{"compound": "fluorinated wurtzite ZnO(10-10) slab, 11.9 F per nm²", "system": "surface Zn atom (bonded to O and 2 F, and to N of the adsorbate; 0.2 Å below the adsorbate-free surface's top heavy atom) beside intact adsorbed pyridine, coverage = 0.75/nm2", "method": "PBEsol ΔSCF on r²SCAN+rVV10 geometries", "remark": "its lab check passed, but had no case like this; the surface is metastable, as it has a lower form; its calibration, in a metal, may not carry over; a bond of the surface opens", "Zn 2p3/2 BE (vs. E_vac of the adsorbate-free surface, one-point calibration to experiment) [eV]": 1028.14}